Simulation summary

Crystal, Space group, Case, Theory, Remark, "Resistivity times mean free path, ρλ (along c) [10⁻¹⁶ Ω m²]"
Co2ZrSi2, I4/mmm, -, PBE, -, 8.476
hexagonal close-packed Cd, -, -, PBE, -, 12.35
1T-TiTe2, P-3m1, -, PBE, -, 66.60
NaHg2, P6/mmm, -, PBE, -, 9.950
theta-Al2Cu, I4/mcm, at a pressure of 6 GPa, PBEsol, -, 6.695
YPd2Si2, I4/mmm, at the lattice parameters of YNi2Si2, PBEsol, -, 7.041
CdI2-type NiTe2, -, -, optB88-vdW, doubtful, 13.29
CrWMoC2, R3m, -, PBE, -, 16.62
TaSe2, P6_3/mmc, at a pressure of 1 GPa, PBE+D3(BJ), -, 48.51
HfTi2N3, P-3m1, -, PBEsol, -, 8.448
SrPd2As2, I4/mmm, -, PBE, -, 10.36
NbZr2N3, P-3m1, -, PBEsol, -, 8.093
2H-TaS2, -, -, PBE+D3(BJ), -, 74.86
alpha-Mg, -, -, LDA, -, 8.659
CoIrAl2, P4/mmm, at the lattice parameters of CoAgAl2, PBEsol, -, 7.021
Co2HfSi2, I4/mmm, -, PBE, -, 8.276
hcp Re, P63/mmc, -, PBEsol, -, 4.513
YFe2Si2, I4/mmm, -, PBEsol, -, 8.069
hcp Hf, P63/mmc, -, RPBE, -, 12.23
CaRu2P2, I4/mmm, -, PBEsol, -, 13.32
Zr2TaC3, P-3m1, -, PBE, -, 12.99
AgCuAl2, P3m1, -, PBEsol, -, 11.90
RuMo, P3m1, on the lattice of RuNi, PBE, -, 8.899
RuNiCu, P3m1, -, PBEsol, -, 9.000